crystal  space group  system  method  result
Li2PbMgP2O8  #147  +1.6% uniaxial strain along [11-20], other dimensions held  DFT (PBE)  strain energy per atom 1.347 meV per atom; σ_uniaxial (tensile > 0) 2.468 GPa
InGaTeSe  Ima2  +2% uniaxial strain along [100]  r2SCAN meta-GGA  strain energy per atom 2.200 meV per atom; σ_uniaxial (tensile > 0) 1.241 GPa
HfO2  Pca21  +1.5% shear strain between [100] and [010]  PET-MAD-S 1.6 (machine-learned potential)  strain energy per atom 1.026 meV per atom; shear stress τ 1.989 GPa
WMoO6  #4  +0.8% biaxial strain in the (001) plane  WC  strain energy per atom 0.849 meV per atom; direction-averaged in-plane stress σip (positive for tension) 1.207 GPa